compound	case	theory	remark	ΔG(INT3, adduct) vs. separated reactants at 25 °C [kJ mol⁻¹]	fourth transition-state free energy with respect to infinitely separated reactants (silicon–nitrogen bond cleavage, 25 °C) [kJ mol⁻¹]	Gibbs free energy of the product complex relative to the separated reactants at 25 °C [kJ mol⁻¹]
aqueous cleavage of the Si-N bond of SiF2-NH in the ring SiF2NH(SiH2NH)2 (a cluster model of silicon nitride) by F⁻	with 3 extra explicit water molecules and 1 M etchant, via an associative route	r2SCAN-D4/SMD//B3LYP-D4	this method missed its lab check	-2.4	0.6	-48.3